{"formula": "strontium hafnium lead oxide Sr2HfPbO6", "sg": "P4/mmm", "xc": "DFT (PBEsol)", "elastic constant C33 [GPa]": 297.8, "elastic constant C44 [GPa]": 61.80}
{"formula": "lanthanum indium tin silicide La4InSnSi4", "sg": "P4/m", "case": "at the lattice parameters of La4InSnGe4", "xc": "DFT (PBE)", "elastic constant C33 [GPa]": 106.1, "elastic constant C44 [GPa]": 40.28}
{"formula": "Pb2CdSeTe2", "sg": "P3m1", "case": "at 3 GPa", "xc": "r²SCAN+D3(BJ)", "elastic constant C33 [GPa]": 86.88, "elastic constant C44 [GPa]": 36.26, "Poisson's ratio (Hill average)": 0.333, "longitudinal speed of sound in a polycrystal [km/s]": 3.447, "transverse speed of sound in a polycrystal [km/s]": 1.725, "elastic Debye temperature [K]": 188.6}
{"formula": "α-AlF3", "sg": "R-3c", "xc": "DFT (PBE)", "elastic constant C33 [GPa]": 154.9, "elastic constant C44 [GPa]": 59.20}
{"formula": "indium gallium aluminum oxide In2GaAlO6", "sg": "P-6m2", "xc": "DFT (PBEsol)", "elastic constant C33 [GPa]": 298.1, "elastic constant C44 [GPa]": 101.9, "Poisson's ratio (Hill average)": 0.311, "longitudinal speed of sound in a polycrystal [km/s]": 6.961, "transverse speed of sound in a polycrystal [km/s]": 3.646, "elastic Debye temperature [K]": 541.7}
{"formula": "platinum telluride PtTe2", "sg": "P-3m1", "xc": "DFT-LDA", "elastic constant C33 [GPa]": 72.52, "elastic constant C44 [GPa]": 40.98}
{"formula": "matlockite (PbFCl)", "xc": "AM05", "elastic constant C33 [GPa]": 71.76, "elastic constant C44 [GPa]": 19.37, "Poisson's ratio (Hill average)": 0.336, "longitudinal speed of sound in a polycrystal [km/s]": 3.453, "transverse speed of sound in a polycrystal [km/s]": 1.715, "elastic Debye temperature [K]": 209.8}
{"formula": "indium aluminum nitride InAlN2", "sg": "P3m1", "xc": "optB88-vdW", "elastic constant C33 [GPa]": 323.7, "elastic constant C44 [GPa]": 61.88, "Poisson's ratio (Hill average)": 0.285, "Vickers hardness (empirical estimate) [GPa]": 11.37, "longitudinal speed of sound in a polycrystal [km/s]": 6.881, "transverse speed of sound in a polycrystal [km/s]": 3.775}
{"formula": "magnesium zinc nitride MgZn2N2", "sg": "P-3m1", "xc": "DFT (PBE)", "elastic constant C33 [GPa]": 163.6, "elastic constant C44 [GPa]": 64.95, "Poisson's ratio (Hill average)": 0.309, "longitudinal speed of sound in a polycrystal [km/s]": 6.085, "transverse speed of sound in a polycrystal [km/s]": 3.198, "elastic Debye temperature [K]": 474.8}
{"formula": "intermetallic Mo6Cr7", "sg": "R-3m", "xc": "DFT (PBE)", "elastic constant C33 [GPa]": 403.2, "elastic constant C44 [GPa]": 69.99}
{"formula": "SnSSe", "sg": "P-3m1", "xc": "DFT-LDA", "elastic constant C33 [GPa]": 32.82, "elastic constant C44 [GPa]": 12.71}
{"formula": "hexagonal CdTe", "xc": "PBE+D3", "elastic constant C33 [GPa]": 60.55, "elastic constant C44 [GPa]": 8.05, "Poisson's ratio (Hill average)": 0.387, "longitudinal speed of sound in a polycrystal [km/s]": 2.984, "transverse speed of sound in a polycrystal [km/s]": 1.279, "elastic Debye temperature [K]": 131.6, "observed": "CdTe (F-43m): Poisson's ratio 0.4, Debye temperature 162 K; CdTe (zincblende, F-43m): longitudinal speed of sound 3.35 km/s, transverse speed of sound 1.7 km/s (300 K)"}
{"formula": "Li2PbTeO6", "sg": "R3", "xc": "DFT (PBE)", "elastic constant C33 [GPa]": 182.9, "elastic constant C44 [GPa]": 69.08, "Poisson's ratio (Hill average)": 0.238, "longitudinal speed of sound in a polycrystal [km/s]": 5.367, "transverse speed of sound in a polycrystal [km/s]": 3.147, "elastic Debye temperature [K]": 461.2}
{"formula": "PtSeTe", "sg": "P3m1", "xc": "DFT-LDA", "elastic constant C33 [GPa]": 74.53, "elastic constant C44 [GPa]": 41.20}
{"formula": "thorium bismuth telluride ThBiTe", "sg": "P4/nmm", "xc": "DFT (PBEsol)", "elastic constant C33 [GPa]": 124.1, "elastic constant C44 [GPa]": 27.98, "Poisson's ratio (Hill average)": 0.320, "longitudinal speed of sound in a polycrystal [km/s]": 3.315, "transverse speed of sound in a polycrystal [km/s]": 1.707, "elastic Debye temperature [K]": 182.9}
{"formula": "indium scandium aluminum oxide In2ScAlO6", "sg": "P-6m2", "xc": "DFT (PBEsol)", "elastic constant C33 [GPa]": 280.2, "elastic constant C44 [GPa]": 80.86, "Poisson's ratio (Hill average)": 0.323, "longitudinal speed of sound in a polycrystal [km/s]": 7.013, "transverse speed of sound in a polycrystal [km/s]": 3.583, "elastic Debye temperature [K]": 524.3}